r²SCAN+rVV10 predicts that C13H14N2 (P-1) has a mean Bader basin volume (C) of 10.2 Å³, a mean Bader basin volume (H) of 6.6 Å³ and a mean Bader basin volume (N) of 14.2 Å³.
DFT-r2SCAN predicts that Y₃Cu₂Al₇ (R3̄m) has a mean Bader basin volume (Y) of 16.8 Å³, a mean Bader basin volume (Cu) of 22.1 Å³ and a mean Bader basin volume (Al) of 17.8 Å³.
DFT-r2SCAN gives PdCrTeO₆ (P4₂nm) a mean Bader basin volume (Pd) of 12.0 Å³, a mean Bader basin volume (Cr) of 7.7 Å³, a mean Bader basin volume (Te) of 8.9 Å³ and a mean Bader basin volume (O) of 11.6 Å³.
r²SCAN+U gives BaPuCl₅ (C2/c) a mean Bader basin volume (Ba) of 28.2 Å³, a mean Bader basin volume (Pu) of 20.7 Å³ and a mean Bader basin volume (Cl) of 36.2 Å³.
DFT-r2SCAN gives PdCu₃Zn₄ (I4/mmm) a mean Bader basin volume (Pd) of 16.8 Å³, a mean Bader basin volume (Cu) of 12.7 Å³ and a mean Bader basin volume (Zn) of 12.1 Å³.
DFT-r2SCAN predicts that ZrNiCuIn (F4̄3m) has a mean Bader basin volume (Zr) of 14.0 Å³, a mean Bader basin volume (Ni) of 15.9 Å³, a mean Bader basin volume (Cu) of 14.9 Å³ and a mean Bader basin volume (In) of 18.3 Å³.
DFT-r2SCAN predicts that ScNiCuSn (F4̄3m) has a mean Bader basin volume (Sc) of 10.5 Å³, a mean Bader basin volume (Ni) of 15.9 Å³, a mean Bader basin volume (Cu) of 14.8 Å³ and a mean Bader basin volume (Sn) of 20.6 Å³.
DFT-r2SCAN predicts that YbBe₂H₆ (P1̄) has a mean Bader basin volume (Yb) of 16.3 Å³, a mean Bader basin volume (Be) of 2.1 Å³ and a mean Bader basin volume (H) of 10.7 Å³.
DFT-r2SCAN predicts that Y₂SnF₈ (C2/m) has a mean Bader basin volume (Y) of 11.6 Å³, a mean Bader basin volume (Sn) of 18.6 Å³ and a mean Bader basin volume (F) of 12.7 Å³.
r²SCAN+rVV10 predicts that C13H14AgClN2O4S2 (P-1) has a mean Bader basin volume (Ag) of 21.6 Å³, a mean Bader basin volume (C) of 9.9 Å³, a mean Bader basin volume (O) of 17.1 Å³, a mean Bader basin volume (N) of 12.7 Å³, a mean Bader basin volume (H) of 6.0 Å³ and a mean Bader basin volume (S) of 23.7 Å³.
r²SCAN+rVV10 predicts that Cs2Pu3Se6 (C2/m) has a mean Bader basin volume (Cs) of 39.1 Å³, a mean Bader basin volume (Pu) of 21.1 Å³ and a mean Bader basin volume (Se) of 38.2 Å³.
DFT-r2SCAN predicts that NpFeRh₂ (P4/mmm) has a mean Bader basin volume (Np) of 17.3 Å³, a mean Bader basin volume (Fe) of 12.2 Å³ and a mean Bader basin volume (Rh) of 17.4 Å³.